Formula	Case	Theory	Remark	Mean length of the bonds involved in the stretch [Å]
α-cristobalite SiO2(101) with 4.9 single silanols per nm²	band of the O-C stretch of CH2 bonded to C and O (mixed with the bend of OH bonded to Si; the higher in wavenumber of 2 such; one mode per cell) at the reacting site after the step O-HfCl3* + glycol → O-HfCl2(OCH2CH2OH)* + HCl (earlier: HfCl4 binds at O-H and loses Cl as HCl), 1.6 nm² cell	DFT (PBEsol)	another conformer than in r2SCAN+rVV10; the product may have lower forms	1.417